With r2SCAN, we obtain for an O atom (bonded to 1 In and 2 Ga at 1.88 to 2.16 Å) in amorphous In-Ga-O with In:Ga = 1:5 (pristine, quenched model 3) (remark: such values missed their lab check; a learned potential made the glass) a C_Q (e²qQ/h) of ¹⁷O of 6.58 MHz and a quadrupole asymmetry parameter η of 0.30.
With ωB97X-D3(BJ), we obtain for the reactant complex (RC) for the insertion reaction IrH(CO)<sub>4</sub> + SiCl<sub>2</sub> → Ir(SiHCl<sub>2</sub>)(CO)<sub>4</sub> in the gas phase (in the singlet electronic state) a scissile Ir–H bond distance of 1.62 angstrom, a Mayer bond order for the iridium–hydrogen bond that undergoes cleavage in the reaction of 0.76, an Ir–Si distance (bond formed in the reaction) of 2.84 angstrom, a MBO of the Ir–Si bond that forms in the reaction of 0.29, a Si–H distance (bond formed in the reaction) of 3.21 angstrom and a MBO of the Si–H bond that forms in the reaction of 0.00.
Calculations on an added Ge atom in a-TiSi (initially placed in the largest voids and relaxed, averaged over sites) with PBEsol on r2SCAN geometries (remark: not checked against measurements; a learned potential made the glass) yield a heat of solution relative to bulk Ge of 0.37 eV.
Calculations on P<sub>S</sub> in Zn<sub>4</sub>SeS<sub>3</sub> in P-43m, No. 215 (ordered alloy, chemical potentials referenced to the elemental phases) with HSE06 (remark: not converged with the cell's size; not checked against measurements) yield an E<sub>f</sub>(q = +1, E<sub>F</sub> = E<sub>VBM</sub>) of 2.38 eV.
With PBEsol on HSE06 geometries, we obtain for Os on Hf's site in monoclinic HfO2 in P21/c (charge +1, spin 3/2, about C1 symmetry, nucleus: Hf with 7 O at 2.03 to 2.33 Å, 3.37 Å from the atom with the most spin) a spin density integrated over the atom's Voronoi cell of 0.010 electrons.
Calculations on the reaction AsH* → As* + H* (decomposition of an adsorbed fragment; the group's H moves to a surface Ge atom that is three or more bonds from its site) bridging neighbouring atoms of two dimers in one row (Ge and Ge) on Ge(001)-(2×1) with no spectator adsorbates around the reaction site (2.56 nm² supercell) with rev-vdW-DF2//r2SCAN+rVV10 (remark: not checked against measurements; other bonds change too; the surface rearranged as it relaxed) yield an energy of reaction of -0.26 eV.
With DD-PBE0 on HSE06 geometries, we obtain for interstitial Ru in 4H-SiC in P63mc (4H polytype, charge +1, spin 1/2, about Cs symmetry, nucleus: C with 4 Si at 1.86 to 1.98 Å and 1 Ru at 2.35 Å, 2.35 Å from the atom with the most spin) (remark: rough, as it's sensitive to the k-mesh) an isotropic HFCC for ¹³C of 25.4 MHz and a ¹³C anisotropic hyperfine parameter b (A∥ = a + 2b) of 5.46 MHz.
With r2SCAN, we obtain for a Ga atom (bonded to 4 O; 2.87 Å from the defect) at interstitial H (charge +1; as a hydroxyl; nearest metals In at 2.5 Å, Ga at 2.7 Å, In at 2.7 Å, In at 2.8 Å and Ga at 2.9 Å) in amorphous In-Ga oxide (In:Ga = 1:1) (remark: such values missed their lab check; a learned potential made the glass) a ⁷¹Ga quadrupolar coupling constant C_Q of 23.1 MHz and a quadrupole asymmetry parameter η of 0.27.
Calculations on polar orthorhombic (Pca21) ZrO2 with Al on 6.25% of the cation sites and Ta on 6.25% of the cation sites ((001) film at -2% biaxial strain, one quasi-random Zr28Al2Ta2O64 cell, lowest unconstrained path found for polarization reversal in 32 formula units) with HSE06 on r2SCAN+rVV10 geometries yield a calculated band gap (at the transition state) of 5.2 eV.
With RPBE on r2SCAN geometries, we obtain for Fe<sub>Si</sub> in Mo<sub>3</sub>Si in Pm-3n, No. 223 (remark: not checked against measurements) a solution energy of Fe relative to bulk Fe and bulk Si of 1.49 eV.
Calculations on (Mg, Sb) co-doped rutile TiO<sub>2</sub> with 1 Mg and 2 Sb on Ti sites in 16 formula units (lowest-energy arrangement found, fully relaxed cell, space group Fmm2, axes of the ideal rutile cell with a ≤ b) with LDA (remark: the same calculation in r2SCAN+rVV10 missed its lab check; the rutile cell can't hold a distortion that may lower it; functionals disagree on whether it's polar; undoped rutile TiO2 comes out much too soft) yield a wavenumber of the soft transverse optical phonon polarised along a of 37 cm^-1, a soft-mode frequency along the b axis of 37 cm^-1, a frequency of the soft mode polarized along c of 49 cm^-1, a soft-mode fraction of the ionic dielectric tensor component ε<sub>ion</sub>,aa of 0.43, a soft-mode fraction of the ionic dielectric constant along b of 0.43 and a soft-mode fraction of the ionic dielectric constant along c of 0.72.
With r2SCAN ΔSCF on HSE06 geometries, we obtain for an O atom (bonded to 3 Hf at 2.02 to 2.35 Å; 1.8 Å from the defect's centre; 4.9 Å into the amorphous HfO2 from the SiO2/HfO2 interface nearest the channel's lower face) at an O vacancy (charge +2; 4.5 Å into the amorphous HfO2 from the SiO2/HfO2 interface nearest the channel's upper face) in a stack of film of HfO<sub>2</sub> on SiO<sub>2</sub>-covered Si(001) (remark: atoms' shifts narrowly missed their lab check; one small model of the interface; includes a wider rearrangement of the stack; a final state kept from drawing electrons into an empty level; without the defect, a final state kept from drawing electrons into an empty level) an E<sub>B</sub>(O 1s, with defect) − E<sub>B</sub>(O 1s, same atom without defect) of 0.19 eV.